* interstitial H near the interface of SiO2 on the polar faces of 4H-SiC (model 3), 5.0 Å into the amorphous SiO2 from interface 1, the Si face, (0001), of 4H-SiC against SiO2, bonded to 1 O at charge +1, bonded to 1 Si at charge -1: HSE06 (remark: one site in one model) net spin magnetic moment in charge state -1 0.00 Bohr magnetons, closest-neighbor bond length of the H atom, to Si, charge state -1 1.483 angstrom, net atomic charge on the H atom from IAO population analysis, charge state -1 -0.21 e